Computed values

## orthorhombic Zn3Se2Te in Imm2, #44
HSE06 results
calculated largest gap near EF: 2.060 eV
calculated energy separation between the highest filled and lowest empty states: 2.060 eV